At the r2SCAN level, ordered Sn0.5Si0.5O2 in I-4, tetragonal (-3.6% uniaxial strain along [001], other dimensions held) (remark: doubtful) shows a reciprocal of the direction-averaged inverse hole effective mass of 4.021 m₀.